O vacancy near the amorphous Al$_{2}$O$_{3}$/amorphous In$_{3}$GaZn$_{2}$O$_{8}$ interface, 1.3 Å into the amorphous In3GaZn2O8 from interface 1, total charge +1, reaction: H in the O vacancy → the vacancy + H on a nearby anion / r2SCAN (remark: one path at one site in one model; not checked against measurements) / forward barrier: 1.45 eV / reverse barrier: 0.95 eV / reaction energy (final less initial state): 0.50 eV
defect-free O site near the all-amorphous interface of HfO$_{2}$ on In$_{3}$GaZn$_{2}$O$_{8}$, 6.4 Å into the amorphous In3GaZn2O8 from interface 1, total charge +1, reaction: O-H → H on another O, sought towards the channel's middle / HSE06 (remark: one path at one site in one model; an end point may not be fully relaxed; may include a change elsewhere in the stack; not checked against measurements) / forward barrier: 0.36 eV / reverse barrier: 0.02 eV / reaction energy (final less initial state): 0.34 eV